Calculated properties

Calculations on the reaction Mo(PhEt)2* + O* → Mo(cyclo[C(CHCH3)CHCHCHCHCH])(PhEt)* + OH* on Mo(111) (PhEt: ethylbenzene) with rev-vdW-DF2 (remark: this method missed its lab check; an adsorbate's ring lies on the surface, and has nearly left its metal) yield an E_a relative to separately adsorbed reactants of 0.71 eV.

With rev-vdW-DF2, we obtain for the reaction CpZrCl3* + AlCl3* → CpZrCl2* + AlCl4* on the Al-terminated ZrAl3(110) surface (D0_23 structure) (remark: this method missed its lab check; further bonds break past the saddle) an E_a relative to separately adsorbed reactants of 0.49 eV.